First-principles data

PBE+D3(BJ) predicts that SnPbAs2 (R3m) has a ρ_calc of 5.857 g/cm^3, a ⟨dNN⟩ of 2.668 Å, a unit cell dimension a of 4.176 Å, a cell parameter along the c axis of 26.80 Å and an average distance from the Sn site to its 4 nearest neighbors of 2.665 Å.